Simulation summary

## o-HfO2 (Pca21, orthorhombic), Ta interstitial
hybrid DFT (HSE06) results
remark: a lower state may be missing; spin-orbit coupling matters here, and is left out; less sure for a partly filled d or f shell; an unsure finite-size correction; the host's gap may be too narrow; this method missed its lab check
(+5/+4) defect level above the top of the valence band: 2.81 eV
(+5/+4) defect level below the bottom of the conduction band: 3.26 eV

## β-CSi, Al interstitial
hybrid DFT (HSE06) results
remark: a lower state may be missing; a less sure level; may be too deep; this method missed its lab check
(+3/+2) defect level above the top of the valence band: 1.59 eV
(+3/+2) defect level below the bottom of the conduction band: 0.63 eV
(+2/+1) defect level above the top of the valence band: 1.98 eV
(+2/+1) defect level below the bottom of the conduction band: 0.25 eV

## β-N4Si3, Sr substituting for Si
hybrid DFT (HSE06) results
remark: a charge may not be stable; the host's gap may be too narrow
(-1/-2) defect level above the top of the valence band: 2.24 eV
(-1/-2) defect level below the bottom of the conduction band: 3.53 eV